DFT results

WZr3Si2Ge2 [Pm] by rSCAN (remark: doubtful: it includes the strain energy of another functional's geometry) -> ΔE_f -0.57 eV atom⁻¹
Al2YN3 [P2_1/m, monoclinic] by r2SCAN meta-GGA -> computed E_gap 1.98 eV
cubic HfO2 by HSE06 hybrid DFT -> computed E_gap 5.50 eV; vs expt.: HfO2 (phase not stated): band gap 5.8 eV (approximate value)
wurtzite SiGe [P63mc], -4.5% uniaxial strain along [11-20] by PET-OMAD-S (machine-learned potential) -> lowest zone-center optical phonon frequency (negative if imaginary) 66.49 cm^-1
ScIn2GaN4 [Cm] by DFT-LDA (remark: doubtful) -> hole eff. mass (directional harmonic avg.) 1.184 m0
NbTaSe5 [Cmcm, orthorhombic] by AM05 -> DOS near E_F (about ±0.4 eV) 0.520 states/eV per atom
CrMnLi2F7 [Imma, orthorhombic] by PBE+U -> magnetization M 0.73 μ_B/atom
ordered Sc0.5In0.25Al0.25N [P2/m, monoclinic] by DFT-LDA (remark: doubtful) -> hole eff. mass (directional harmonic avg.) 0.444 m0
Mg2PbSeTe2 [Imm2, orthorhombic] by r2SCAN meta-GGA -> conduction-band effective mass 0.57 m0
H2O [P4_2nm, tetragonal] by rev-vdW-DF2 -> ΔE_f -1.03 eV atom⁻¹; vs expt.: H2O (ice I (hexagonal), P63/mmc): formation enthalpy -292.72 kJ/mol (273 K)
Mg2AuNi [P4/mmm, tetragonal], under biaxial strain of +0.5% in the (110) plane by optB86b-vdW -> DOS near E_F (about ±0.2 eV) 0.459 states/eV per atom, ⟨v_F⟩ 6.772 10⁵ m/s
Zn2Cu3Ca [Cmmm, orthorhombic] by WC -> atomic volume 15.4 Å3/atom
wurtzite AlN, under biaxial strain of -0.5% in the (0001) plane by MEAM (force field) -> strain energy per atom 0.590 meV/atom, average of the two in-plane principal stresses (tension taken as positive) -1.828 GPa
HgCaGeSb2 [P-6m2, hexagonal], under biaxial strain of -0.8% in the (0001) plane by r2SCAN meta-GGA -> strain perpendicular to the (0001) plane 1.128 %
polar orthorhombic ZrO2, (001) plane strained biaxially by -1.5%, remaining dimensions unchanged by rigid-ion Morse (force field) -> strain energy per atom 12.02 meV/atom, average of the two in-plane principal stresses (tension taken as positive) -11.67 GPa
LiOH [R3m, rhombohedral], -3% [0001] uniaxial strain by r2SCAN meta-GGA -> lowest zone-center optical phonon frequency (negative if imaginary) 369.9 cm^-1, relative permittivity ε_r (electronic contribution, averaged over directions) 2.433
Sc2Ge2Se5, sheet, +2% biaxial strain in its plane by DFT (PBE) -> E_vac − E_VBM 5.91 eV
ordered NiSi0.5Ge0.5 [Pmc2_1, orthorhombic] by DFT (PBE) -> DOS near E_F (about ±0.2 eV) 0.276 states/eV per atom
AuTa [P4/mmm] by DFT (PBEsol) -> atomic volume 17.0 Å3/atom
β-quartz GeO2 [P6_222, hexagonal] by DFT (PBEsol) (remark: without LO-TO splitting) -> top zone-centre optical mode 1004 cm^-1; vs expt.: GeO2 (rutile, P42/mnm): highest zone-centre phonon 870 cm⁻¹ (single crystal, B2g, Raman)
zinc-blende InN, under 4.5 GPa pressure by DFT (PBE) -> unit cell dimension a 4.984 Å, crystallographic density D_x 6.913 g/cc, mean nearest-neighbor separation 2.158 Å, mean distance d_avg of the 4 nearest atoms from the In site 2.158 Å; vs expt.: InN (3C, F-43m) at ambient pressure: a = 4.98 Å (298 K); InN (cubic, F-43m) at ambient pressure: density 6.97 g/cm³ (X-ray)
W3Ge2Si4 [Cm, monoclinic] by LAK -> computed E_gap 0.00 eV
Hf2ZrPb3O9 [Cm, monoclinic] by r2SCAN meta-GGA (remark: doubtful) -> hole eff. mass (directional harmonic avg.) 0.866 m0
orthorhombic perovskite NbKO3 by HSE06@PBE -> computed E_gap 3.80 eV
alpha-SnO [P4/nmm, tetragonal], under biaxial strain of +1.5% in the (001) plane by PBE+D3(BJ) -> strain energy per atom 3.882 meV/atom, average of the two in-plane principal stresses (tension taken as positive) 2.345 GPa
Cu3Co7 [Amm2, orthorhombic], -2% [010] uniaxial strain by PET-OMat-S (machine-learned potential) -> strain energy per atom 3.392 meV/atom, uniaxial tensile stress (negative in compression) -5.069 GPa
Ni3CoGe8 [P4/mmm, tetragonal], using the CoNi3Si8 cell parameters by DFT-LDA -> DOS near E_F (about ±0.4 eV) 0.276 states/eV per atom
In2TeSe, sheet, +1% biaxial strain in its plane by HSE06 hybrid DFT -> computed direct gap E_g,dir 2.008 eV
OsS2 [Pnnm, orthorhombic] by SCAN -> computed direct gap E_g,dir 0.830 eV
ordered In0.25Ga0.125Al0.625N [P3m1, trigonal], under biaxial strain of +1.6% in the (0001) plane by DFT (PBE) -> unit cell dimension a 3.293 Å, c-axis lattice parameter 21.01 Å, crystallographic density D_x 4.598 g/cc, mean nearest-neighbor separation 1.940 Å, shortest Ga–neighbor distance in the first coordination shell 1.955 Å, distance from Ga to its farthest first-shell neighbor 2.001 Å
Be2Li2CS [P4mm, tetragonal] by PBE+D3(BJ) -> bulk modulus B 91 GPa
zinc-blende BP [F-43m, cubic], under biaxial strain of +2.25% in the (001) plane by GFN1-xTB (tight binding) -> computed E_gap 1.72 eV; vs expt.: unstrained BP (F-43m): band gap 2.0 eV (298 K)